Calculated properties

- CoCuO4Ti (No. 74): PET-OMAD-S (machine-learned potential) (remark: without LO-TO splitting) highest-frequency Γ mode without LO–TO splitting 618 1/cm
- MgCdSn2Se4 (Cmmm), +0.8% uniaxial strain along [001]: PBE first-shell Mg bond distance (max.) 2.895 Å, average transverse strain -0.255 %
- CrMgO6Sr3 (No. 15): r2SCAN calculated E_CBM − E_VBM over the mesh k-points only (may exceed the true Eg, taken as 0 if below 0.1 eV) 0.45 eV
- CoF4Mn (No. 35), [010] axis strained uniaxially by -0.8%: PBE lattice parameter along the a axis 6.826 Å, length of lattice vector b 6.781 Å, c lattice constant 3.288 Å, crystallographic density Dx 4.144 g/cm³, nearest-neighbor distance averaged over all atoms 2.059 Å, d_min(Mn–first shell) 2.102 Å